DFT results

According to r²SCAN, MnCo2Ga8 in #65 (remark: the magnetic order is undecided) has a maximum local magnetic moment of 2.91 Bohr magnetons, a μ_0M_s of 0.00 T, a modulus of the electron spin polarization P(E_F) of 0.00 % and an energy of the lowest non-ferromagnetic order relative to the ferromagnetic state of -2 meV per magnetic atom.
According to r²SCAN with HSE06 band edges, Ti5Si3 on GaP(001) (remark: this method failed a lab check: a barrier's change between two contacts on one III–V crystal; this method failed a lab check: a barrier's change between two nitrides or other such compounds on Si or Ge) has a Schottky barrier to the conduction band of 1.22 eV and a Schottky barrier to the valence band of 1.01 eV.
At the band alignment in G0W0 (on r²SCAN's bands) level, the CaC2(1 1 0) surface in #139 shows an IP (G0W0) of 6.41 eV and an EA (G0W0) of 2.88 eV.
According to r²SCAN+rVV10 with HSE06 band edges, the tetragonal BaTiO3 (100)/cubic BaSnO3 (110) interface, fit 3 has a valence band offset E_v(BaTiO3) − E_v(BaSnO3) of 0.478 eV and a conduction band offset E_c(BaTiO3) − E_c(BaSnO3) of 1.18 eV.
At the r²SCAN level, W3Mo13 in Amm2 shows a modulus of rigidity (G) of 135 GPa and an E of 350 GPa.
At the r²SCAN+rVV10 level, Cm AlGa3N4(010) [wurtzite (11-20)] on Cmc21 Gd3GaO6(110) shows a W_sep of 1.66 J/m2, a shortest distance across the interface of 1.82 Å and an interface dipole potential of 1.60 eV.
At the r²SCAN+rVV10 level, F-43m CdTe(110) on Fm-3m Na2O(111), fit 3 shows a W_sep of 0.209 J/m2, a shortest distance across the interface of 3.16 Å and an interface dipole potential of 0.982 eV.
According to r²SCAN+rVV10, F-43m AlP(110) on P21 Te2O5(001) has a W_sep of 1.49 J/m2, a shortest distance across the interface of 1.77 Å and an interface dipole potential of 0.280 eV.